Calculated properties

At the r²SCAN level, tetragonal ThAu$_2$Ge$_2$ (I4/mmm) shows a theoretical electronic band gap of 0.00 eV. At the r²SCAN level, Tb2NiAs2 (P63/mmc) shows a ⟨q$_{Bader}$⟩(Tb) of 1.68 e, a ⟨q$_{Bader}$⟩(Ni) of -0.42 e and a ⟨q$_{Bader}$⟩(As) of -1.46 e. At the r²SCAN level, cubic MgVRuIr (F-43m) shows a stiffness coefficient c$_{11}$ of 398 GPa, a stiffness coefficient c$_{12}$ of 141 GPa and a stiffness coefficient c$_{44}$ of 113 GPa. According to r²SCAN, tetragonal SrAgZnSn$_2$ (I-4m2) has an imaginary part of the dielectric constant due to interband transitions at 3 eV of 15 and an imaginary part of the dielectric constant due to interband transitions at 5 eV of 5.1. According to r2SCAN+rVV10 shifted to the HSE06 gap, Sr3CaI8 (R-3m) has a static index of refraction (electronic only) of 1.88, a high-frequency relative permittivity of 3.54, a refractive index at 589 nm of 1.93, a Δn (long-wavelength limit) of 0.017, a Δn at 589 nm of 0.018 and a V-number of 25. According to r²SCAN, MnFe6Ge (P-6m2) has an imaginary part of the dielectric constant due to interband transitions at 0.5 eV of 81, an imaginary part of the dielectric constant due to interband transitions at 0.75 eV of 51, an imaginary part of the dielectric constant due to interband transitions at 1 eV of 34, an imaginary part of the dielectric constant due to interband transitions at 1.25 eV of 30, an imaginary part of the dielectric constant due to interband transitions at 1.5 eV of 27 and an imaginary part of the dielectric constant due to interband transitions at 2 eV of 31. At the HSE06 level, monoclinic Ag$_2$CO$_2$Br$_2$ (C2/m) shows a theoretical direct gap E$_g$^dir of 3.01 eV and a theoretical fundamental gap including spin–orbit effects of 2.92 eV. According to r2SCAN+U, monoclinic Na$_3$MoF$_6$ (P2$_1$/c) has a m$_e$* of 0.58 m_0. At the r2SCAN+rVV10 level, triclinic C$_6$H$_{14}$CuN$_8$O$_{10}$ (P-1) shows a mean atoms-in-molecules (AIM) basin volume for Cu of 9.2 Å^3, a mean atoms-in-molecules (AIM) basin volume for C of 5.6 Å^3, a mean atoms-in-molecules (AIM) basin volume for O of 15.3 Å^3, a mean atoms-in-molecules (AIM) basin volume for N of 12.5 Å^3 and a mean atoms-in-molecules (AIM) basin volume for H of 3.3 Å^3. At the r²SCAN level, the 237Np Mössbauer spectrum of Li2Sc2NpS6 (C2/m) shows a Np isomer shift δ (vs. NpAl$_2$) of -5 mm/s. According to r2SCAN+rVV10, trigonal Gd$_2$GeI$_2$ (P-3m1) has a stiffness coefficient c$_{11}$ of 72.3 GPa, a stiffness coefficient c$_{12}$ of 19.5 GPa, a stiffness coefficient c$_{13}$ of 11.0 GPa, a stiffness coefficient c$_{33}$ of 34.7 GPa, a stiffness coefficient c$_{44}$ of 8.3 GPa and a stiffness coefficient c$_{14}$ of -0.3 GPa. According to r²SCAN, hexagonal Sc$_3$Au$_5$ (P-62m) has a Sc–Au nearest-neighbor distance of 2.80 Å and a nearest-neighbour Au–Au distance of 2.86 Å. According to r2SCAN+rVV10, tetragonal NaSrAcCl$_6$ (P4$_2$nm) has a theoretical electronic band gap of 5.76 eV. At the r²SCAN level, Sr2IrAu3Sn4 (P-4m2) shows a N(E$_F$) with SOC of 0.48 per eV per atom. At the r²SCAN level, tetragonal Cr$_2$MnFeN (P4/mmm) shows a spectral reflectance R(λ) at 450 nm of 51 %, a spectral reflectance R(λ) at 550 nm of 53 %, a spectral reflectance R(λ) at 633 nm of 51 % and a spectral reflectance R(λ) at 650 nm of 50 %. At the r2SCAN+rVV10 level, RbMg4Sb2As (P4/mmm) shows a ⟨q$_{Bader}$⟩(Rb) of 0.80 e, a ⟨q$_{Bader}$⟩(Mg) of 1.55 e, a ⟨q$_{Bader}$⟩(Sb) of -2.23 e and a ⟨q$_{Bader}$⟩(As) of -2.56 e.